Relaxed structures from a DFT study of a Si vacancy near the interface of pseudomorphic Si0.5Ge0.5 on Si(001)

They can include metastable forms and reference structures, such as a clean host or a free molecule. Learned potentials proposed many of the starting structures, and made any amorphous part.

A periodic cell (Ge60Si179, charge -1, net moment 1 μB), relaxed in r2SCAN:
239
Lattice="12.174 0 0 0 12.174 0 0 0 33.1968" pbc="T T T"
Ge 7.909 0.595 0.698
Si 11.59 1.818 0.683
Si 3.045 3.023 0.738
Si 6.674 4.266 0.679
Ge 10.345 5.471 0.675
Ge 1.834 6.671 0.723
Si 5.466 7.964 0.695
Ge 9.117 9.162 0.709
Ge 0.628 10.311 0.707
Si 4.268 11.572 0.733
Ge 0.023 0.021 2.12
Si 3.652 1.208 2.12
Ge 7.25 2.453 2.117
Ge 10.995 3.628 2.108
Si 2.413 4.817 2.12
Ge 6.074 6.109 2.062
Ge 9.784 7.317 2.138
Si 1.227 8.497 2.133
Si 4.892 9.762 2.105
Si 8.479 10.961 2.135
Si 1.861 0.616 3.524
Si 5.443 1.793 3.527
Ge 9.125 3.044 3.531
Si 0.624 4.26 3.529
Ge 4.228 5.478 3.509
Ge 7.897 6.731 3.537
Si 11.633 7.882 3.528
Ge 3.055 9.15 3.518
Si 6.68 10.364 3.521
Ge 10.316 11.558 3.518
Si 6.077 0 4.911
Si 0.02 6.067 4.899
Si 3.645 7.307 4.912
Si 7.283 8.565 4.909
Ge 10.989 9.703 4.918
Si 2.463 11.006 4.915
Ge 9.72 1.213 5.001
Ge 1.219 2.43 4.952
Ge 4.859 3.621 4.953
Ge 8.494 4.874 4.975
Si 7.845 0.619 6.34
Ge 1.84 6.664 6.323
Ge 5.47 7.906 6.302
Ge 9.117 9.095 6.336
Ge 0.641 10.422 6.345
Si 4.262 11.599 6.29
Si 11.571 1.82 6.385
Si 3.032 3.059 6.374
Si 6.682 4.222 6.366
Ge 10.39 5.481 6.359
Si 7.258 2.417 7.731
Si 10.986 3.63 7.739
Ge 1.2 8.527 7.749
Ge 4.848 9.781 7.713
Ge 8.546 10.993 7.739
Si 0.003 0.043 7.795
Ge 3.651 1.22 7.755
Si 2.458 4.853 7.758
Ge 6.077 6.053 7.766
Si 9.715 7.283 7.771
Ge 9.123 3.021 9.095
Si 7.916 6.696 9.138
Si 1.815 0.625 9.174
Si 5.476 1.869 9.159
Ge 0.624 4.244 9.17
Si 4.239 5.446 9.165
Ge 11.522 7.907 9.193
Ge 3.031 9.156 9.191
Ge 6.695 10.371 9.165
Si 10.378 11.557 9.156
Ge 8.508 4.875 10.536
Si 2.397 11.003 10.549
Ge 6.097 0.066 10.587
Ge 9.738 1.193 10.571
Si 1.261 2.423 10.588
Si 4.826 3.643 10.554
Si 0.031 6.082 10.576
Ge 3.654 7.267 10.594
Ge 7.308 8.5 10.581
Si 10.913 9.759 10.566
Si 7.926 0.626 12.015
Ge 11.604 1.822 11.995
Si 3.043 3.052 11.983
Ge 6.655 4.23 11.974
Ge 10.368 5.497 11.96
Si 1.816 6.645 11.984
Si 5.483 7.889 11.983
Si 9.123 9.186 11.971
Ge 0.583 10.367 11.951
Ge 4.207 11.605 11.969
Si 3.635 1.254 13.376
Si 7.326 2.428 13.388
Ge 10.968 3.677 13.442
Si 2.43 4.857 13.386
Ge 6.04 6.087 13.434
Ge 9.697 7.346 13.381
Ge 1.212 8.49 13.363
Ge 4.869 9.726 13.36
Si 8.547 10.987 13.36
Si 12.154 12.157 13.401
Ge 1.815 0.603 14.777
Ge 5.473 1.834 14.788
Si 9.098 3.07 14.786
Si 0.642 4.315 14.807
Si 4.191 5.477 14.83
Si 7.903 6.67 14.794
Ge 11.543 7.94 14.832
Ge 3.055 9.067 14.826
Ge 6.725 10.38 14.775
Si 10.345 11.563 14.759
Ge 9.718 1.22 16.163
Ge 1.218 2.475 16.203
Si 4.859 3.68 16.183
Si 8.524 4.875 16.172
Ge 7.305 8.495 16.196
Si 10.935 9.794 16.194
Si 6.064 12.173 16.203
Ge 0.082 6.127 16.286
Si 3.594 7.249 16.271
Ge 2.402 10.915 16.255
Si 6.695 4.277 17.536
Si 7.879 0.598 17.564
Si 11.55 1.833 17.577
Si 3.072 3.079 17.581
Si 10.337 5.477 17.555
Si 5.444 7.898 17.564
Si 9.147 9.139 17.565
Si 0.535 10.302 17.62
Si 4.271 11.552 17.59
Si 1.813 6.913 17.797
Si 3.651 1.224 18.921
Si 7.295 2.444 18.905
Si 10.951 3.663 18.927
Si 2.444 4.926 18.916
Si 6.1 6.091 18.922
Si 9.808 7.327 18.918
Si 4.803 9.697 18.943
Si 8.501 10.95 18.922
Si 12.158 12.166 18.922
Si 11.732 7.975 20.136
Si 2.875 9.011 20.14
Si 1.824 0.587 20.272
Si 5.479 1.825 20.278
Si 9.124 3.044 20.274
Si 0.628 4.267 20.268
Si 4.276 5.475 20.291
Si 7.949 6.71 20.258
Si 6.665 10.324 20.267
Si 10.333 11.564 20.282
Si 9.73 1.217 21.636
Si 1.221 2.427 21.622
Si 4.881 3.649 21.641
Si 8.534 4.881 21.625
Si 0.03 6.139 21.571
Si 3.65 7.328 21.601
Si 7.313 8.516 21.629
Si 10.991 9.707 21.577
Si 2.429 10.875 21.56
Si 6.081 12.159 21.625
Si 7.906 0.599 22.991
Si 11.568 1.825 22.985
Si 3.045 3.037 22.988
Si 6.71 4.263 22.993
Si 10.38 5.5 22.955
Si 1.842 6.694 22.973
Si 5.478 7.908 22.976
Si 9.157 9.124 22.963
Si 0.613 10.344 22.964
Si 4.236 11.538 22.953
Si 3.651 1.197 24.33
Si 7.31 2.431 24.349
Si 10.968 3.666 24.331
Si 2.438 4.869 24.342
Si 6.091 6.088 24.347
Si 9.751 7.304 24.337
Si 1.221 8.519 24.333
Si 4.872 9.735 24.334
Si 8.534 10.945 24.337
Si 0.004 12.166 24.337
Si 1.828 0.605 25.7
Si 5.476 1.816 25.697
Si 9.143 3.045 25.7
Si 0.614 4.263 25.706
Si 4.264 5.472 25.705
Si 7.924 6.691 25.702
Si 11.573 7.913 25.704
Si 3.046 9.127 25.697
Si 6.701 10.34 25.696
Si 10.354 11.561 25.704
Si 9.748 1.216 27.066
Si 1.222 2.434 27.064
Si 4.873 3.643 27.064
Si 8.528 4.864 27.068
Si 0.003 6.088 27.071
Si 3.652 7.301 27.062
Si 7.309 8.517 27.063
Si 10.96 9.737 27.07
Si 2.44 10.953 27.06
Si 6.092 12.167 27.06
Si 7.915 0.607 28.424
Si 11.575 1.824 28.43
Si 3.048 3.042 28.429
Si 6.7 4.251 28.429
Si 10.352 5.474 28.433
Si 1.83 6.697 28.433
Si 5.479 7.903 28.421
Si 9.13 9.13 28.431
Si 0.616 10.349 28.426
Si 4.264 11.562 28.423
Si 0.016 0 29.793
Si 3.655 1.213 29.789
Si 7.303 2.425 29.797
Si 10.964 3.647 29.796
Si 2.443 4.87 29.793
Si 6.083 6.077 29.788
Si 9.733 7.3 29.793
Si 1.222 8.528 29.792
Si 4.872 9.731 29.779
Si 8.523 10.959 29.794
Si 11.563 7.916 31.144
Si 6.687 10.347 31.148
Si 10.358 11.571 31.146
Si 1.841 0.603 31.167
Si 5.469 1.825 31.163
Si 9.134 3.034 31.154
Si 0.623 4.252 31.155
Si 4.263 5.477 31.167
Si 7.901 6.693 31.155
Si 3.053 9.131 31.154
Si 9.768 1.218 32.52
Si 1.239 2.432 32.534
Si 4.849 3.645 32.538
Si 8.488 4.852 32.505
Si 0.008 6.089 32.488
Si 3.671 7.316 32.522
Si 7.28 8.521 32.512
Si 10.957 9.744 32.499
Si 2.475 10.955 32.529
Si 6.058 12.162 32.515

A periodic cell (Ge60Si179), relaxed in r2SCAN:
239
Lattice="12.174 0 0 0 12.174 0 0 0 33.1968" pbc="T T T"
Ge 7.908 0.597 0.696
Si 11.59 1.818 0.678
Si 3.042 3.024 0.733
Si 6.673 4.266 0.677
Ge 10.344 5.47 0.674
Ge 1.832 6.671 0.721
Si 5.464 7.965 0.695
Ge 9.116 9.163 0.708
Ge 0.627 10.313 0.706
Si 4.267 11.575 0.731
Ge 0.023 0.023 2.12
Si 3.65 1.211 2.121
Ge 7.249 2.454 2.118
Ge 10.996 3.627 2.109
Si 2.412 4.817 2.12
Ge 6.073 6.109 2.062
Ge 9.784 7.317 2.138
Si 1.226 8.498 2.132
Si 4.891 9.765 2.105
Si 8.479 10.963 2.135
Si 1.86 0.618 3.527
Si 5.443 1.795 3.529
Ge 9.125 3.043 3.533
Si 0.625 4.259 3.533
Ge 4.228 5.477 3.511
Ge 7.897 6.73 3.538
Si 11.633 7.882 3.529
Ge 3.055 9.151 3.52
Si 6.68 10.366 3.522
Ge 10.316 11.56 3.519
Si 6.079 0.002 4.916
Si 0.019 6.066 4.903
Si 3.644 7.306 4.914
Si 7.284 8.565 4.91
Ge 10.99 9.704 4.919
Si 2.465 11.007 4.919
Ge 9.722 1.214 5.006
Ge 1.22 2.43 4.962
Ge 4.86 3.621 4.959
Ge 8.493 4.873 4.979
Si 7.847 0.621 6.348
Ge 1.84 6.662 6.327
Ge 5.471 7.905 6.304
Ge 9.119 9.095 6.337
Ge 0.642 10.423 6.349
Si 4.265 11.601 6.296
Si 11.569 1.822 6.395
Si 3.036 3.056 6.385
Si 6.682 4.221 6.373
Ge 10.389 5.48 6.365
Si 7.26 2.418 7.745
Ge 4.851 9.779 7.717
Ge 8.549 10.991 7.744
Si 0.008 0.044 7.803
Ge 3.661 1.217 7.771
Si 10.98 3.631 7.753
Si 2.457 4.852 7.766
Ge 6.078 6.056 7.773
Si 9.715 7.284 7.775
Ge 1.201 8.527 7.751
Ge 9.117 3.028 9.117
Si 7.916 6.702 9.146
Si 1.82 0.625 9.185
Si 5.49 1.86 9.184
Ge 0.622 4.242 9.182
Si 4.239 5.446 9.171
Ge 11.524 7.908 9.196
Ge 3.033 9.155 9.194
Ge 6.698 10.366 9.171
Si 10.381 11.554 9.161
Ge 6.12 0.048 10.615
Ge 9.738 1.187 10.578
Si 1.263 2.422 10.603
Si 4.829 3.645 10.563
Ge 8.496 4.891 10.56
Si 0.03 6.084 10.584
Ge 3.654 7.268 10.6
Ge 7.31 8.501 10.597
Si 10.918 9.757 10.574
Si 2.404 11 10.558
Si 7.957 0.603 12.05
Ge 11.602 1.808 12.003
Si 3.048 3.06 11.993
Ge 6.637 4.248 12.001
Ge 10.368 5.506 11.974
Si 1.815 6.65 11.991
Si 5.479 7.888 11.996
Si 9.131 9.188 11.985
Ge 0.589 10.363 11.959
Ge 4.214 11.597 11.982
Si 3.65 1.26 13.375
Si 7.33 2.427 13.378
Ge 10.955 3.666 13.434
Si 2.427 4.868 13.399
Ge 9.693 7.354 13.402
Ge 1.215 8.489 13.378
Ge 4.877 9.721 13.381
Si 8.608 10.965 13.422
Si 12.161 12.144 13.418
Ge 5.996 6.106 13.483
Ge 1.826 0.621 14.762
Ge 5.481 1.86 14.778
Si 9.095 3.044 14.779
Si 0.635 4.283 14.787
Si 7.891 6.668 14.806
Ge 6.742 10.382 14.783
Si 4.123 5.522 14.907
Ge 11.549 7.948 14.858
Ge 3.048 9.081 14.853
Si 10.432 11.502 14.857
Si 6.113 0.036 16.181
Ge 9.746 1.206 16.165
Ge 1.218 2.47 16.197
Si 4.838 3.692 16.187
Si 8.478 4.838 16.152
Ge 12.166 6.059 16.245
Ge 7.31 8.498 16.209
Ge 2.454 10.973 16.244
Si 3.474 7.31 16.393
Si 11.1 9.738 16.362
Si 6.668 4.272 17.539
Si 10.276 5.406 17.533
Si 7.91 0.602 17.564
Si 11.569 1.817 17.571
Si 3.057 3.078 17.571
Si 5.42 7.919 17.584
Si 9.183 9.117 17.585
Si 4.326 11.621 17.552
Si 0.829 10.257 17.835
Si 1.561 6.815 17.892
Si 0.038 0.002 18.932
Si 3.662 1.249 18.925
Si 7.296 2.443 18.901
Si 10.942 3.626 18.929
Si 2.397 4.88 18.947
Si 6.077 6.094 18.916
Si 9.768 7.251 18.893
Si 4.852 9.78 18.906
Si 8.53 10.947 18.915
Si 11.804 7.741 19.984
Si 2.843 9.276 20.022
Si 1.835 0.651 20.293
Si 5.481 1.854 20.28
Si 9.121 3.017 20.278
Si 0.6 4.211 20.298
Si 4.237 5.507 20.272
Si 7.925 6.684 20.263
Si 6.694 10.353 20.271
Si 10.378 11.535 20.26
Si 11.093 9.619 21.443
Si 3.537 7.412 21.47
Si 6.095 0.012 21.623
Si 9.748 1.185 21.628
Si 4.86 3.68 21.635
Si 8.516 4.856 21.626
Si 0.003 6.065 21.594
Si 7.311 8.517 21.606
Si 2.439 10.973 21.594
Si 1.217 2.429 21.667
Si 1.824 6.711 22.94
Si 5.415 7.944 22.894
Si 9.214 9.092 22.881
Si 0.614 10.328 22.933
Si 7.923 0.599 22.986
Si 11.559 1.81 22.998
Si 3.047 3.056 22.999
Si 6.69 4.266 22.989
Si 10.346 5.474 22.967
Si 4.268 11.569 22.967
Si 3.653 1.215 24.337
Si 7.308 2.432 24.342
Si 10.959 3.653 24.338
Si 2.438 4.895 24.329
Si 6.049 6.117 24.296
Si 9.747 7.303 24.32
Si 1.218 8.521 24.321
Si 4.869 9.738 24.318
Si 8.569 10.918 24.287
Si 12.17 12.143 24.325
Si 1.823 0.598 25.687
Si 5.482 1.818 25.698
Si 9.131 3.046 25.701
Si 0.612 4.273 25.692
Si 4.26 5.486 25.695
Si 7.895 6.71 25.664
Si 11.568 7.914 25.692
Si 3.044 9.129 25.686
Si 6.722 10.326 25.659
Si 10.35 11.552 25.695
Si 1.219 2.437 27.046
Si 8.509 4.88 27.044
Si 6.105 12.156 27.036
Si 9.742 1.212 27.057
Si 4.872 3.651 27.054
Si 12.171 6.092 27.063
Si 3.649 7.308 27.058
Si 7.305 8.518 27.053
Si 10.957 9.734 27.065
Si 2.44 10.954 27.053
Si 7.913 0.603 28.417
Si 11.572 1.827 28.416
Si 3.045 3.043 28.415
Si 6.695 4.258 28.421
Si 10.338 5.482 28.416
Si 1.826 6.7 28.426
Si 5.477 7.908 28.416
Si 9.127 9.128 28.426
Si 0.615 10.35 28.419
Si 4.272 11.558 28.407
Si 0.015 0.004 29.784
Si 3.659 1.214 29.774
Si 7.3 2.427 29.786
Si 10.955 3.652 29.78
Si 2.439 4.871 29.784
Si 6.079 6.082 29.785
Si 9.729 7.301 29.789
Si 1.219 8.53 29.789
Si 4.871 9.733 29.776
Si 8.521 10.959 29.79
Si 9.131 3.035 31.146
Si 0.616 4.254 31.144
Si 11.56 7.917 31.14
Si 6.686 10.349 31.146
Si 10.358 11.572 31.141
Si 1.843 0.605 31.156
Si 5.468 1.827 31.155
Si 4.259 5.478 31.162
Si 7.898 6.694 31.153
Si 3.051 9.133 31.151
Si 9.767 1.22 32.515
Si 1.237 2.434 32.524
Si 4.847 3.647 32.534
Si 8.486 4.852 32.502
Si 0.006 6.089 32.484
Si 3.668 7.317 32.52
Si 7.278 8.523 32.512
Si 10.956 9.746 32.497
Si 2.473 10.958 32.526
Si 6.057 12.165 32.512

A periodic cell (Ge60Si179), relaxed in r2SCAN:
239
Lattice="12.174 0 0 0 12.174 0 0 0 33.1968" pbc="T T T"
Ge 7.905 0.603 0.696
Si 11.586 1.826 0.682
Si 3.04 3.031 0.736
Si 6.67 4.274 0.677
Ge 10.342 5.481 0.674
Ge 1.829 6.681 0.721
Si 5.461 7.974 0.693
Ge 9.114 9.171 0.706
Ge 0.623 10.32 0.706
Si 4.263 11.581 0.73
Ge 0.02 0.029 2.117
Si 3.647 1.216 2.116
Ge 7.246 2.461 2.112
Ge 10.992 3.637 2.104
Si 2.409 4.827 2.116
Ge 6.07 6.119 2.056
Ge 9.782 7.326 2.133
Si 1.224 8.507 2.129
Si 4.888 9.772 2.101
Si 8.476 10.97 2.13
Si 1.857 0.624 3.518
Si 5.44 1.801 3.518
Ge 9.122 3.051 3.522
Si 0.621 4.269 3.523
Ge 4.224 5.487 3.501
Ge 7.894 6.74 3.527
Si 11.631 7.89 3.521
Ge 3.053 9.161 3.512
Si 6.678 10.373 3.513
Ge 10.313 11.565 3.511
Si 6.075 0.009 4.901
Ge 1.217 2.439 4.944
Ge 4.856 3.63 4.939
Si 0.018 6.076 4.891
Si 3.644 7.317 4.902
Si 7.281 8.573 4.897
Ge 10.988 9.711 4.909
Si 2.461 11.015 4.908
Ge 9.717 1.221 4.99
Ge 8.492 4.883 4.961
Si 7.843 0.629 6.328
Si 6.68 4.231 6.346
Ge 10.385 5.49 6.345
Ge 1.841 6.674 6.31
Ge 5.47 7.915 6.29
Ge 9.115 9.1 6.322
Ge 0.639 10.43 6.336
Si 4.261 11.609 6.279
Si 11.566 1.827 6.371
Si 3.032 3.067 6.361
Ge 3.655 1.23 7.743
Si 7.253 2.431 7.713
Si 10.98 3.638 7.719
Si 2.463 4.863 7.741
Ge 6.081 6.06 7.747
Ge 1.198 8.533 7.735
Ge 4.846 9.788 7.697
Ge 8.544 10.999 7.719
Si 0.002 0.052 7.781
Si 9.71 7.29 7.758
Si 5.48 1.881 9.146
Ge 9.114 3.039 9.073
Ge 0.624 4.252 9.137
Si 4.25 5.447 9.145
Si 7.913 6.703 9.126
Ge 6.694 10.38 9.145
Si 10.372 11.566 9.136
Si 1.817 0.634 9.154
Ge 11.519 7.915 9.175
Ge 3.032 9.159 9.175
Ge 9.722 1.208 10.537
Si 4.834 3.652 10.547
Ge 8.506 4.887 10.529
Si 0.027 6.08 10.545
Si 10.909 9.77 10.543
Si 2.4 11.008 10.526
Ge 6.113 0.076 10.568
Si 1.266 2.44 10.555
Ge 3.664 7.264 10.569
Ge 7.295 8.509 10.562
Ge 11.591 1.854 11.932
Ge 10.373 5.51 11.947
Si 1.824 6.617 11.936
Si 9.112 9.202 11.945
Ge 0.581 10.378 11.924
Ge 4.217 11.615 11.937
Si 7.934 0.637 12.009
Si 3.045 3.055 11.96
Ge 6.663 4.235 11.977
Si 5.476 7.895 11.976
Si 12.142 0.031 13.328
Si 3.638 1.254 13.346
Ge 1.233 8.465 13.283
Ge 4.87 9.75 13.341
Si 7.327 2.426 13.396
Ge 10.957 3.675 13.416
Si 2.432 4.852 13.371
Ge 6.057 6.104 13.432
Ge 9.694 7.372 13.354
Si 8.552 10.989 13.352
Ge 1.802 0.598 14.719
Si 10.383 11.557 14.725
Ge 5.454 1.834 14.781
Si 9.108 3.054 14.792
Si 0.635 4.283 14.781
Si 4.199 5.486 14.811
Si 7.931 6.687 14.8
Ge 11.571 7.982 14.778
Ge 3.014 9.122 14.782
Ge 6.725 10.393 14.772
Si 11.295 9.913 16.143
Ge 9.705 1.175 16.16
Ge 1.188 2.435 16.189
Si 4.842 3.687 16.177
Si 8.532 4.869 16.166
Ge 0.038 6.116 16.194
Si 3.66 7.32 16.197
Ge 7.436 8.552 16.196
Ge 1.983 10.835 16.205
Si 5.945 12.143 16.196
Si 7.823 0.561 17.546
Si 6.689 4.277 17.526
Si 9.391 9.203 17.529
Si 4.035 11.525 17.529
Si 11.597 1.612 17.595
Si 3.028 3.113 17.564
Si 10.367 5.413 17.552
Si 1.803 6.926 17.607
Si 5.508 7.946 17.551
Si 3.607 1.236 18.903
Si 7.286 2.43 18.886
Si 10.982 3.542 18.903
Si 2.406 4.987 18.91
Si 6.094 6.107 18.902
Si 9.802 7.301 18.893
Si 4.826 9.763 18.901
Si 8.551 10.941 18.903
Si 0.101 11.847 18.947
Si 1.115 8.858 18.96
Si 7.936 6.718 20.241
Si 6.693 10.345 20.241
Si 1.815 0.586 20.288
Si 5.462 1.823 20.252
Si 9.125 3.024 20.255
Si 0.606 4.264 20.257
Si 4.259 5.505 20.267
Si 11.582 7.938 20.296
Si 3.023 9.165 20.3
Si 10.363 11.545 20.291
Si 6.096 0.002 21.613
Si 9.747 1.218 21.633
Si 1.209 2.438 21.626
Si 4.861 3.658 21.613
Si 8.53 4.877 21.601
Si 0.006 6.087 21.634
Si 3.641 7.316 21.638
Si 7.296 8.525 21.619
Si 10.923 9.728 21.675
Si 2.463 10.979 21.681
Si 7.916 0.607 22.985
Si 11.563 1.838 22.996
Si 3.043 3.044 22.983
Si 6.698 4.268 22.966
Si 10.343 5.484 22.984
Si 1.824 6.694 22.999
Si 5.475 7.92 22.989
Si 9.1 9.128 23.017
Si 0.604 10.354 23.001
Si 4.291 11.579 23.015
Si 7.306 2.444 24.338
Si 6.086 6.086 24.344
Si 12.171 0.009 24.358
Si 3.661 1.232 24.358
Si 10.953 3.664 24.354
Si 2.435 4.867 24.354
Si 9.727 7.299 24.36
Si 1.212 8.525 24.357
Si 4.88 9.742 24.362
Si 8.509 10.963 24.366
Si 1.828 0.62 25.711
Si 5.486 1.84 25.713
Si 9.127 3.049 25.711
Si 0.606 4.27 25.715
Si 4.263 5.478 25.71
Si 7.905 6.69 25.719
Si 11.558 7.918 25.716
Si 3.043 9.135 25.711
Si 6.693 10.351 25.73
Si 10.342 11.573 25.718
Si 6.082 0.01 27.077
Si 9.735 1.225 27.079
Si 1.217 2.445 27.075
Si 4.874 3.659 27.079
Si 8.517 4.867 27.082
Si 12.171 6.095 27.079
Si 3.65 7.307 27.068
Si 7.304 8.521 27.081
Si 10.951 9.745 27.078
Si 2.435 10.965 27.069
Si 7.906 0.615 28.439
Si 11.566 1.834 28.436
Si 3.044 3.053 28.435
Si 6.695 4.261 28.447
Si 10.345 5.481 28.439
Si 1.826 6.706 28.436
Si 5.473 7.911 28.432
Si 9.126 9.135 28.442
Si 0.61 10.359 28.43
Si 4.256 11.575 28.434
Si 0.009 0.01 29.796
Si 3.647 1.225 29.797
Si 7.297 2.433 29.809
Si 10.958 3.656 29.802
Si 2.438 4.881 29.798
Si 6.078 6.089 29.8
Si 9.73 7.307 29.8
Si 1.218 8.538 29.794
Si 4.866 9.741 29.784
Si 8.516 10.966 29.801
Si 11.561 7.925 31.146
Si 10.353 11.579 31.149
Si 1.833 0.613 31.17
Si 5.462 1.834 31.169
Si 9.13 3.043 31.159
Si 0.618 4.261 31.157
Si 4.258 5.487 31.172
Si 7.898 6.703 31.16
Si 3.047 9.141 31.156
Si 6.681 10.355 31.152
Si 9.764 1.227 32.521
Si 1.233 2.442 32.534
Si 4.843 3.654 32.54
Si 8.485 4.862 32.507
Si 0.005 6.098 32.489
Si 3.665 7.326 32.523
Si 7.276 8.531 32.514
Si 10.954 9.753 32.499
Si 2.469 10.965 32.529
Si 6.053 12.17 32.516
